{"formula": "reaction in which HO2⁻ in water oxidizes the silicon–silicon bond of the Si model cluster Si(OH)3-SiH3", "case": "6 further explicit waters, etchant at 1 mol/L, multistep oxidation", "xc": "PBE0-D3(BJ)/SMD//B3LYP-D4", "remark": "this method missed its lab check; the change with temperature is unreliable", "log10(k_Eyring/s⁻¹) per bond at 80 °C with 1 mol/L etchant": 6.7}